Compound & Case & Functional & Remark & Segregation energy at the most stable site, relative to a substitutional site in bulk RuAl (negative = favorable segregation) [eV] \\
\hline
Co substituting for Al at the Σ7 (321)[-111] symmetric tilt grain boundary in CsCl-type RuAl & one solute atom per 1.00 nm² & RPBE & not checked against measurements & -0.44 \\